Calculated properties

formula, space group, system, method, remark, E_f [eV]
Nb2MoCrN4, C2/m, "neutral Cr-on-Nb antisite, 32-atom cell, from the pure elements", BEEF-vdW, doubtful: it includes the strain energy of another functional's geometry, 1.46
MgPb2S2Se, No. 164, "neutral point defect Pb_{S}, 24-atom supercell, referenced to the pure elements", LDA, doubtful: it includes the strain energy of another functional's geometry, 3.37
SrCuGe (strontium copper germanide), No. 129, "neutral point defect Sr_{Cu}, 24-atom supercell, referenced to the pure elements", r2SCAN+SOC, doubtful: it includes the strain energy of another functional's geometry, 1.93
Sc7NiI12, R-3, "neutral I vacancy (site 1 of 2), 40-atom cell, from the pure elements", r2SCAN+rVV10, doubtful: it includes the strain energy of another functional's geometry, 3.79
Mo5Cr3N8 (molybdenum chromium nitride), No. 25, "neutral point defect V_{Mo} (site 3 of 4), 32-atom supercell, referenced to the pure elements", TM, doubtful: it includes the strain energy of another functional's geometry, 1.56
La8Bi4SbTe3, No. 166, "neutral point defect V_{La} (next to 3 Bi and 3 Te), 32-atom supercell, referenced to the pure elements", HSE06, doubtful: it includes the strain energy of another functional's geometry, 2.77
HgZn4S3Se2, No. 44, "neutral point defect Se_{S} (site 3 of 3), 30-atom supercell, referenced to the pure elements", PET-OMat-S (machine-learned potential), -, 0.11
NbWV2S8 (niobium tungsten vanadium sulfide), No. 25, "neutral point defect v_{S} (next to 2 Nb and 1 V), 24-atom supercell, referenced to the pure elements", PET-OMat-S (machine-learned potential), doubtful: it includes the strain energy of another functional's geometry, 2.03
Au2BrI, Cmme, "neutral I-on-Br antisite, 32-atom cell, from the pure elements", HSE06+D3(BJ), doubtful: it includes the strain energy of another functional's geometry, -0.13
Ge2Si3C2, No. 8, "neutral point defect C_{Ge} (site 1 of 4), 42-atom supercell, referenced to the pure elements", rMS-RPBEl, doubtful: it includes the strain energy of another functional's geometry, -1.51
Mg-Rh-Au compound Mg2RhAu, No. 123, "neutral point defect V_{Rh}, 32-atom supercell, referenced to the pure elements", r2SCAN, -, 1.49
Y8C3N, No. 166, "neutral point defect V_{Y} (next to 2 C and 1 N), 24-atom supercell, referenced to the pure elements", MACE-MPA-0 (machine-learned potential), -, 2.98
Li3LuBr6, C2, "neutral O interstitial, 50-atom cell, from the pure elements", HSE06, doubtful: it includes the strain energy of another functional's geometry, 0.37
B6N3P2As, No. 156, "neutral point defect P_{B} (site 5 of 6), 48-atom supercell, referenced to the pure elements", LDA, doubtful: it includes the strain energy of another functional's geometry, 4.73
YZr3N4 (yttrium zirconium nitride), No. 221, "neutral point defect C_{i}, 32-atom supercell, referenced to the pure elements", optB88-vdW, doubtful: it includes the strain energy of another functional's geometry, 4.14
Cs2AgAs (cesium silver arsenide), No. 63, "neutral point defect Cs_{i}, 32-atom supercell, referenced to the pure elements", PBEsol, doubtful, 2.14